DFT results

- single gas-phase pair of neutral C and Ru atoms, lowest electronic state found: scalar-relativistic r²SCAN splitting between the two lowest-energy electron configurations found (R = 0.15 Å) 0.24 eV, splitting between the two lowest-energy electron configurations found (R = 0.2 Å) 0.42 eV, splitting between the two lowest-energy electron configurations found (R = 1.1 Å) 0.77 eV, splitting between the two lowest-energy electron configurations found (R = 1.2 Å) 0.49 eV, splitting between the two lowest-energy electron configurations found (R = 1.3 Å) 0.25 eV, splitting between the two lowest-energy electron configurations found (R = 1.4 Å) 0.04 eV
- single gas-phase pair of neutral F and Y atoms, lowest electronic state found: scalar-relativistic r²SCAN splitting between the two lowest-energy electron configurations found (R = 1.2 Å) 0.35 eV, splitting between the two lowest-energy electron configurations found (R = 1.3 Å) 0.51 eV, splitting between the two lowest-energy electron configurations found (R = 1.4 Å) 0.57 eV, splitting between the two lowest-energy electron configurations found (R = 1.5 Å) 0.55 eV, splitting between the two lowest-energy electron configurations found (R = 1.6 Å) 0.49 eV
- single gas-phase pair of neutral Li and Cu atoms, lowest electronic state found: scalar-relativistic r²SCAN splitting between the two lowest-energy electron configurations found (R = 0.7 Å) 0.27 eV, splitting between the two lowest-energy electron configurations found (R = 0.8 Å) 0.58 eV, splitting between the two lowest-energy electron configurations found (R = 0.9 Å) 0.96 eV
- an isolated pair of neutral Li and W atoms, lowest electronic state found: scalar-relativistic r²SCAN splitting between the two lowest-energy electron configurations found (R = 0.4 Å) 0.29 eV, splitting between the two lowest-energy electron configurations found (R = 0.45 Å) 0.83 eV, splitting between the two lowest-energy electron configurations found (R = 1.1 Å) 0.95 eV, splitting between the two lowest-energy electron configurations found (R = 1.2 Å) 0.77 eV, splitting between the two lowest-energy electron configurations found (R = 1.3 Å) 0.67 eV, splitting between the two lowest-energy electron configurations found (R = 1.4 Å) 0.55 eV
- single gas-phase pair of neutral C and F atoms, lowest electronic state found: scalar-relativistic r²SCAN splitting between the two lowest-energy electron configurations found (R = 0.3 Å) 0.51 eV, splitting between the two lowest-energy electron configurations found (R = 0.35 Å) 0.38 eV, splitting between the two lowest-energy electron configurations found (R = 0.4 Å) 0.61 eV, splitting between the two lowest-energy electron configurations found (R = 0.45 Å) 0.61 eV, splitting between the two lowest-energy electron configurations found (R = 0.5 Å) 0.58 eV, splitting between the two lowest-energy electron configurations found (R = 0.6 Å) 0.42 eV
- an isolated pair of neutral Ne and Nb atoms, lowest electronic state found: scalar-relativistic r²SCAN splitting between the two lowest-energy electron configurations found (R = 1.3 Å) 0.35 eV, splitting between the two lowest-energy electron configurations found (R = 1.4 Å) 0.07 eV, splitting between the two lowest-energy electron configurations found (R = 1.5 Å) 0.45 eV, splitting between the two lowest-energy electron configurations found (R = 1.6 Å) 0.74 eV, splitting between the two lowest-energy electron configurations found (R = 1.8 Å) 0.87 eV, splitting between the two lowest-energy electron configurations found (R = 2 Å) 0.88 eV
- single gas-phase pair of neutral As and Ru atoms, lowest electronic state found: scalar-relativistic r²SCAN splitting between the two lowest-energy electron configurations found (R = 2 Å) 0.03 eV
- single gas-phase pair of neutral Be and Rh atoms, lowest electronic state found: scalar-relativistic r²SCAN splitting between the two lowest-energy electron configurations found (R = 0.125 Å) 0.47 eV, splitting between the two lowest-energy electron configurations found (R = 0.15 Å) 0.51 eV, splitting between the two lowest-energy electron configurations found (R = 0.2 Å) 0.60 eV, splitting between the two lowest-energy electron configurations found (R = 1.2 Å) 0.26 eV, splitting between the two lowest-energy electron configurations found (R = 1.3 Å) 0.39 eV, splitting between the two lowest-energy electron configurations found (R = 1.4 Å) 0.66 eV